Calculated properties

crystal  space group  case  functional  result
NiCo<sub>2</sub>B  Pnma  (001) in-plane biaxial strain of +2.25%  PBEsol  longest Ni–X distance (X = first-shell neighbor) 2.062 Å; (001) out-of-plane strain -2.364 %
Co<sub>3</sub>Ni<sub>2</sub>Si<sub>10</sub>  Immm  (001) in-plane biaxial strain of +2%  r2SCAN  longest Ni–X distance (X = first-shell neighbor) 2.363 Å; (001) out-of-plane strain -1.543 %
Fe<sub>2</sub>Co<sub>3</sub>Ni<sub>3</sub>  Pmmm  -  PBE  longest Ni–X distance (X = first-shell neighbor) 2.521 Å
MnFe<sub>2</sub>Pt<sub>4</sub>Ni<sub>5</sub>  Pmm2  uniaxially strained by +3% along [100]  PBEsol  longest Ni–X distance (X = first-shell neighbor) 2.736 Å; ⟨ε<sub>⊥</sub>⟩ -1.031 %
Ru<sub>3</sub>Ni  Cmc2<sub>1</sub>  uniaxially strained by -2% along [001]  PBE  longest Ni–X distance (X = first-shell neighbor) 2.705 Å; ⟨ε<sub>⊥</sub>⟩ 0.544 %
Pt<sub>2</sub>IrNiSi<sub>4</sub>  Pm  uniaxially strained by +3% along [001]  PBE  longest Ni–X distance (X = first-shell neighbor) 2.967 Å; ⟨ε<sub>⊥</sub>⟩ -0.955 %
HfNiGe<sub>2</sub>  Pmc2<sub>1</sub>  -  PBE  longest Ni–X distance (X = first-shell neighbor) 2.554 Å
NiCu<sub>7</sub>  Cmmm  -  PBE  longest Ni–X distance (X = first-shell neighbor) 2.569 Å
PdNi<sub>3</sub>Si<sub>4</sub>  Pm  uniaxially strained by +2.4% along [001]  r2SCAN  longest Ni–X distance (X = first-shell neighbor) 2.814 Å; ⟨ε<sub>⊥</sub>⟩ -0.780 %
Ni8GeSi7  Pm  -3% biaxial strain in the (100) plane  r2SCAN  longest Ni–X distance (X = first-shell neighbor) 2.867 Å; (100) out-of-plane strain 2.982 %
CoNiSi2  P21  -2% uniaxial strain along [100]  PBEsol  longest Ni–X distance (X = first-shell neighbor) 2.745 Å; ⟨ε<sub>⊥</sub>⟩ 0.660 %
TiPtNi<sub>2</sub>Si<sub>4</sub>  Pm  uniaxially strained by -0.75% along [001]  PBEsol  longest Ni–X distance (X = first-shell neighbor) 2.455 Å; ⟨ε<sub>⊥</sub>⟩ 0.359 %
PtNiGeSi  P2<sub>1</sub>  uniaxially strained by -0.75% along [100]  PBE  longest Ni–X distance (X = first-shell neighbor) 3.038 Å; ⟨ε<sub>⊥</sub>⟩ 0.375 %
PtNiGe<sub>2</sub>  Pmc2<sub>1</sub>  -  PBE  longest Ni–X distance (X = first-shell neighbor) 2.541 Å
NiCuAl  Cm  uniaxially strained by -2.4% along [001]  PBE  longest Ni–X distance (X = first-shell neighbor) 2.712 Å; ⟨ε<sub>⊥</sub>⟩ 0.880 %
NiZnAl2  P21/m  +1% biaxial strain in the (010) plane  PBE  longest Ni–X distance (X = first-shell neighbor) 2.889 Å; (010) out-of-plane strain -1.182 %
PdNiGe<sub>2</sub>  P2<sub>1</sub>/m  (001) in-plane biaxial strain of +3%  PBEsol  longest Ni–X distance (X = first-shell neighbor) 2.969 Å; (001) out-of-plane strain -3.612 %
Co<sub>2</sub>NiSi<sub>6</sub>  Immm  P = 15 GPa  PBE  longest Ni–X distance (X = first-shell neighbor) 2.291 Å; ΔV/V<sub>0</sub> -7.066 %
orthorhombic NiGe  Pnma  at 3 GPa  PBE  longest Ni–X distance (X = first-shell neighbor) 2.792 Å; ΔV/V<sub>0</sub> -2.113 %
Ru<sub>7</sub>Ni<sub>3</sub>  Amm2  (100) in-plane biaxial strain of -1.6%  PBE  longest Ni–X distance (X = first-shell neighbor) 2.647 Å; (100) out-of-plane strain 0.942 %
Ni<sub>2</sub>Cu<sub>3</sub>  C2/m  (100) in-plane biaxial strain of -0.75%  PBEsol  longest Ni–X distance (X = first-shell neighbor) 2.508 Å; (100) out-of-plane strain 0.696 %
Ni<sub>3</sub>GeSi<sub>2</sub>  Pm  uniaxially strained by -2% along [001]  r2SCAN  longest Ni–X distance (X = first-shell neighbor) 2.747 Å; ⟨ε<sub>⊥</sub>⟩ 1.060 %
CoNiB  Ima2  (001) in-plane biaxial strain of -1%  PBE  longest Ni–X distance (X = first-shell neighbor) 2.679 Å; (001) out-of-plane strain 0.989 %
Ni<sub>2</sub>GeSi  Pmm2  uniaxially strained by +2.4% along [001]  PBEsol  longest Ni–X distance (X = first-shell neighbor) 2.709 Å; ⟨ε<sub>⊥</sub>⟩ -0.697 %
CoNi4Si10  Immm  +3% uniaxial strain along [001]  PBE  longest Ni–X distance (X = first-shell neighbor) 2.394 Å; ⟨ε<sub>⊥</sub>⟩ -0.904 %
Ni<sub>4</sub>SiGe<sub>3</sub>  Pmn2<sub>1</sub>  -  LDA  longest Ni–X distance (X = first-shell neighbor) 2.802 Å
FePtPdNi  Pmmm  P = 8 GPa  PBE  longest Ni–X distance (X = first-shell neighbor) 2.694 Å; ΔV/V<sub>0</sub> -3.705 %
PtNiSi<sub>2</sub>  Pmn2<sub>1</sub>  uniaxially strained by -3% along [010]  PBEsol  longest Ni–X distance (X = first-shell neighbor) 2.824 Å; ⟨ε<sub>⊥</sub>⟩ 1.062 %
CoNiGeSi  Pmc2<sub>1</sub>  uniaxially strained by -1.5% along [010]  PBEsol  longest Ni–X distance (X = first-shell neighbor) 2.735 Å; ⟨ε<sub>⊥</sub>⟩ 0.603 %
Ni<sub>4</sub>ZnO<sub>5</sub>  Immm  -  PBE  longest Ni–X distance (X = first-shell neighbor) 2.143 Å
Ru<sub>6</sub>PdNiSi<sub>4</sub>  Pm  (001) in-plane biaxial strain of -2.25%  PBE  longest Ni–X distance (X = first-shell neighbor) 2.844 Å; (001) out-of-plane strain 2.654 %
FeMnPtNi  Pmmm  -  PBEsol  longest Ni–X distance (X = first-shell neighbor) 2.595 Å